Calculated properties

[GGA-PBEsol] VMoS₄, 2D form, same cell size and shape as HfVS₄: calculated band gap = 0.0 eV
[GGA-PBE] NbV₂TiO₈ (Pmmm), uniaxial [100] strain of -0.8%: calculated band gap = 0.0 eV
[GGA-PBE] CaRbBr₂I (Pmma), same cell size and shape as CsCaBr₂I: calculated band gap = 3.5 eV
[HSEsol] Mo2STe3 (P-3m1) (remark: doubtful: the smearing may have much effect on the result): calculated band gap = 0.2 eV
[HSE06@PBE] hexagonal La₂O₂S: calculated band gap = 4.4 eV
[GGA-PBEsol] Ni2Si (Pnma), +3% uniaxial strain along [100], other dimensions held: calculated band gap = 0.0 eV; vs lab value: unstrained Ni2Si (Pnma): band gap = 0 eV (metallic, no gap)
[r²SCAN] ZnTe: calculated band gap = 1.8 eV; vs lab value: band gap = 2.26 eV (cubic, 300 K)
[LDA] AlI₃O₉ (P6₃): calculated band gap = 2.0 eV
[GGA-PBEsol] monoclinic Na₂CO₃, (001) biaxial strain, ε = +1.5%: calculated band gap = 4.0 eV
[PBE+D3(BJ)] GaGeSiO₆ (P2), (010) biaxial strain, ε = +1.5%: calculated band gap = 0.0 eV
[HSE06@PBE] HgRb₂F₄ (I4/mmm): calculated band gap = 3.7 eV
[LDA] HfTiMg₂O₆ (R3): calculated band gap = 3.9 eV